Calculated properties

At the HISS+SOC level, Cu2 Ge1 S2 Se1 Te1 Zn1 (space group #1) (remark: doubtful: it includes the strain energy of another functional's geometry) shows an enthalpy of mixing ΔH_mix from the C2 end members Cu2ZnGeS2Te2 and Cu2ZnGeS2Se2 of 7.932 meV/atom.